Calculated properties

| Compound | Symmetry | System | Functional | Remark | Result |
|---|---|---|---|---|---|
| ordered Mg₀.₄Zn₀.₆S | R3m | +2.25% [11̄00]/[112̄0] shear strain | r2SCAN+D3(BJ) | - | total energy per atom referenced to zero strain 0.914 meV per atom; stress in shear 0.637 GPa |
| Ta₂AsPO₁₀ | P4̄m2 | - | SevenNet-0 (machine-learned potential) | - | bulk modulus K 126 GPa |
| TiNb2B6 | R-3m | - | PET-OMAD-S (machine-learned potential) | - | elastic stiffness c44 226.2 GPa; Poisson's ratio (Voigt–Reuss–Hill average) 0.162; longitudinal sound velocity vl (polycrystalline) 9.082 km s⁻¹; transverse wave speed cT in a polycrystalline solid 5.769 km s⁻¹; Debye temperature (elastic) 912.6 K |
| Rb₂SbF₅ | Cmcm | - | r2SCAN meta-GGA | - | mean clamped-ion dielectric constant 2.321; directionally averaged long-wavelength refractive index 1.524 |
| BaNiO₃ | P6₃mc | uniaxially strained by -3% along [112̄0] | r2SCAN meta-GGA | doubtful | lowest optical phonon frequency at Γ (imaginary shown as negative) 33.97 1/cm; mean clamped-ion dielectric constant 5.643; directionally averaged long-wavelength refractive index 2.376 |
| Pd₃Zn | Pm3̄m | - | r2SCAN meta-GGA | without LO-TO splitting | top zone-centre optical mode 221 1/cm |
| rock-salt InSe | Fm-3m | +0.75% biaxial strain in the (001) plane | PBEsol+SOC | doubtful: the k-mesh, or the interpolation on it, may be too coarse | volume 24.7 A^3/atom |
| ordered Ga₀.₆₂₅In₀.₃₇₅Sb | P3m1 | - | MACE-MPA-0 (machine-learned potential) | - | elastic stiffness c44 20.28 GPa; Poisson's ratio (Voigt–Reuss–Hill average) 0.287; HV (empirical estimate) 3.413 GPa; longitudinal sound velocity vl (polycrystalline) 3.743 km s⁻¹; transverse wave speed cT in a polycrystalline solid 2.047 km s⁻¹; Debye temperature (elastic) 213.9 K |
| NiCoGa2 | P4/mmm | - | HISS | - | density of states within about 0.2 eV of the Fermi energy 0.180 states/eV per atom; mean Fermi velocity ⟨vF⟩ 9.667 10⁵ m/s |
| elpasolite Cs₂AgInCl₆ | - | constrained to the Cs₂AgBiCl₆ lattice | SCAN | - | calculated lowest direct bandgap 1.484 eV |
| B₄NP₂As | Cm | - | GW (G0W0 from r2SCAN) | - | calculated lowest direct bandgap 1.838 eV |
| Rb₂AgInCl₆ double perovskite | - | - | r2SCAN+D3(BJ) | - | lowest optical phonon frequency at Γ (imaginary shown as negative) -44.25 1/cm; mean clamped-ion dielectric constant 3.302; directionally averaged long-wavelength refractive index 1.817; optical birefringence (extraordinary minus ordinary) 0.000 |
| Sr2Y2AgAuSe6 | Amm2 | - | GGA-PBEsol | - | longitudinal sound velocity vl (polycrystalline) 3.391 km s⁻¹; transverse wave speed cT in a polycrystalline solid 1.599 km s⁻¹; Debye temperature (elastic) 184.4 K |
| BaSiClF₅ | I4mm | - | PET-MAD-S 1.6+D3(BJ) (machine-learned potential) | - | highest phonon frequency at q = 0 for the cell used in the calculation 749.9 1/cm |
| SrPt₂Au₃ | P6/mmm | - | r2SCAN meta-GGA | without LO-TO splitting | top zone-centre optical mode 190 1/cm |
| ordered Mg₀.₅Cd₀.₅PbP₂ | I4̄ | - | PET-OMat-S+D3(BJ) (machine-learned potential) | - | elastic stiffness c44 29.99 GPa; Poisson's ratio (Voigt–Reuss–Hill average) 0.328; longitudinal sound velocity vl (polycrystalline) 3.894 km s⁻¹; transverse wave speed cT in a polycrystalline solid 1.970 km s⁻¹; Debye temperature (elastic) 220.9 K |